Computed values

Crystal  Symmetry  Theory  CCSD(T) lattice energy [kJ mol⁻¹]
SF2  P21  CCSD(T) on pairs of molecules (with Hartree-Fock, MP2 and D4 for the rest)  18.9